DFT results

crystal, case, theory, remark, soft-mode frequency ω_s in the a direction [cm^-1], frequency of the soft mode polarized along b [cm^-1], wavenumber of the soft transverse optical phonon polarised along c [cm^-1], relative contribution of the soft mode to the lattice dielectric constant along a, proportion of the ionic dielectric response along b arising from the soft phonon, relative contribution of the soft mode to the lattice dielectric constant along c
"In-substituted rutile TiO2 (16-f.u. supercell, 2 In_Ti, 1 oxygen vacancy)", "most stable ordering identified (P1), optimized at zero stress, undistorted rutile axes labeled so that a ≤ b", LDA, the same calculation in r2SCAN+rVV10 missed its lab check; the rutile cell can't hold a distortion that may lower it; undoped rutile TiO2 comes out much too soft, 214, 132, 68, 0.23, 0.17, 0.52
BaTiO3 perovskite (1 Zn_Ti + 1 O vacancy per 8 f.u.), "most stable configuration found, fully relaxed, monoclinic Cm, pseudocubic a ≤ b ≤ c", PBEsol, "the same calculation in r2SCAN+rVV10 missed its lab check; the cell is polar, so this may be a frozen ferroelectric's response", 123, 123, 149, 0.15, 0.15, 0.16
perovskite SrHfO3 with 1 Zn for Hf and 2 Ta for Hf in 8 formula units, "lowest arrangement found, stress-free, space group P-1, pseudocubic axes a ≤ b ≤ c", PBEsol, the same calculation in r2SCAN+rVV10 missed its lab check, 198, 129, 156, 0.13, 0.12, 0.12
"perovskite CaTiO3:In,Nb (1 In_Ti + 1 Nb_Ti per 8 f.u.)", "most stable configuration found, fully relaxed, P1 symmetry, pseudocubic a ≤ b ≤ c", LDA, "the same calculation in r2SCAN+rVV10 missed its lab check; the cell is polar, so this may be a frozen ferroelectric's response", 58, 58, 92, 0.14, 0.28, 0.10